Calculated properties

According to optB88-vdW//rev-vdW-DF2, the reaction BC* → B* + C* on Al/Co-terminated CoAl(110) (remark: the same calculation in rev-vdW-DF2 missed its lab check; the saddle has no imaginary mode on a rigid slab) has an energy barrier for the surface reaction from the adsorbed initial state of 0.83 eV.

According to RPBE//r2SCAN+rVV10, the reaction O-MoCl4* + N2H4 → O-MoCl3(NHNH2)* + HCl (co-reactant's ligand exchange; following O-H* + MoCl5 → O-MoCl4* + HCl; the grafted Mo is bonded to one O of the surface) on α-cristobalite SiO2(101) with 4.9 single silanols per nm² (1.63 nm² cell) (remark: not checked against measurements) has an E_ads of the unreacted molecule (negative = bound) of -0.78 eV, an E_rxn (separated products vs. separated reactants) of -0.36 eV, a best-site reaction energy including product desorption, from separated reactants to separated products (best of the sites found) of -0.42 eV, an E(adsorbed products) − E(separated reactants), before desorption of 0.00 eV and an E_des of the gaseous product of -0.36 eV.

According to r2SCAN+rVV10, a full inhibitor layer of (diethylamino)trimethylsilane (bound by SiMe3(NEt2) → SiC7H18N* + ½ H2) on Ru(0001) (clean surface) (supercell area 1.57 nm², surface density 1.9 molecules per nm²) (remark: this method missed its lab check on layers' densities and losses) has a mean energy of reaction per molecule of -1.26 eV and a re-adsorption reaction energy of the least strongly bound molecule of -1.08 eV.

According to HSE06, wurtzite AlN with Zn on 12.5% of the cation sites and Ti on 12.5% of the cation sites (stress-free, one quasi-random Al36Zn6Ti6N48 cell) has an ε⊥(0) relative to c at fixed strain of 9.23 and a low-frequency dielectric constant for E ∥ c, clamped cell of 11.86.

At the HSE06-D3(BJ)//r2SCAN+rVV10 level, the reaction GaCl(g) → GaCl* (adsorption of a growth species) on H-terminated GaP(001)-(2×2) (one H on each dimer, 1.18 nm² cell) (remark: not checked against measurements) shows an adsorption energy (negative if bound) of -0.92 eV.

According to HSE06 + one-dimensional multiphonon theory, Ni(Al) in wurtzite AlN (overall spin moment 2 μB when the defect charge is +1, 3 μB when it is 0) (remark: near or past the s-wave limit, so it only shows fast capture; depends on where the coupling is taken; such values missed their lab check badly, and real capture can be far faster) has a direct multiphonon hole capture cross-section at 300 K, charge state 0 of 1.3e-14 cm², a direct multiphonon hole capture cross-section at 150 K, charge state 0 of 1.9e-14 cm², a direct multiphonon hole capture cross-section at 450 K, charge state 0 of 1.1e-14 cm², a Cp (300 K, direct multiphonon capture, defect charge q = 0 before capture) of 1.2e-07 cm³/s and a local Arrhenius activation energy of the cross-section for capturing a hole at charge 0, near 300 K of -0.01 eV.

At the rev-vdW-DF2//r2SCAN+rVV10 level, the reaction AlEt3 → C6H14Al* + H* (by C-H scission; AlEt3 = triethylaluminium) on bare W(110) (1.13 nm² cell) (remark: not checked against measurements) shows a reaction energy from the separated reactants to the adsorbed products of -2.77 eV.

According to HSE06 + Boltzmann transport with a constant mean free path, Mo₂CoB₂ (Immm, orthorhombic) (r2SCAN-optimized geometry with lattice parameters a < b < c) (remark: the same calculation in r2SCAN missed its lab check) has a low-field Hall coefficient R0 for H ∥ a at T = 295 K of 0.988 ×10⁻¹⁰ m³/C, an ordinary RH (B ∥ b, B → 0, 295 K) of 0.989 ×10⁻¹⁰ m³/C, a low-field ordinary RH (295 K, H ∥ c) of 2.49 ×10⁻¹⁰ m³/C and an ordinary ⟨RH⟩ (295 K, B → 0, orientation average) of 1.49 ×10⁻¹⁰ m³/C.

At the r2SCAN+rVV10 level, Mo(CO)6 adsorbed on a full inhibitor layer of benzenethiol (bound by PhSH + OH* → C6H5S* + H2O; 2.7 per nm²) on amorphous Al₂O₃ with 7.2 OH/nm² (lateral cell area: 1.11 nm²) (remark: not checked against measurements; one patch of a glass that a learned potential made; the slab has a lower form) shows an energy of molecular adsorption, with negative values meaning bound of -0.87 eV.

According to ωB97M-V//ωB97X-D3(BJ), the gas-phase dissociation ZnHPh⁺ → ZnPh⁺ + H (remark: not checked against measurements) has a dissociation energy at 0 K of 1.76 eV.

At the r2SCAN+rVV10 level, the 6-cation-layer rutile (P42/mnm) GeO₂(101) slab in vacuum (1 adsorbed NH₃ per face in a 2×1 cell (46 Å²)) (remark: not checked against measurements) shows an average bond length d_avg between surface NH₃ and its 1 coordinating cation of 1.99 angstrom, a mean QTAIM charge of surface NH₃ with 1 nearest-neighbour cation of 0.18 e, a ⟨M–O⟩ bond length of 2-coordinated surface O atoms of 1.82 angstrom, a mean QTAIM charge of surface O with 2 nearest-neighbour cations of -1.24 e, a ⟨M–O⟩ bond length of 3-coordinated surface O atoms of 1.96 angstrom and a mean QTAIM charge of surface O with 3 nearest-neighbour cations of -1.26 e.

According to r2SCAN, a Zn atom (bonded to 3 O; to 4 O without the defect; 2.73 Å from the defect) at interstitial H (charge -1; as H on metal; nearest metals Zn at 1.6 Å, Zn at 1.7 Å, Zn at 2.7 Å, Zn at 3.0 Å and Zn at 3.0 Å) in non-crystalline In–Ga–Zn oxide with [In]:[Ga]:[Zn] = 1:3:6 (remark: such values missed their lab check; a learned potential made the glass; usually not the lowest form at this charge; the sign means little, as η is near 1) has a C_Q (e²qQ/h) of ⁶⁷Zn of 41.5 MHz and an EFG asymmetry parameter η of 0.95.